Computed values

As measured, Na2S (cubic, Fm-3m) has a formation enthalpy of -372 kJ/mol (298 K). DFT (r2SCAN) gives Na2S [P63/mmc] an E_f of -1.19 eV atom⁻¹.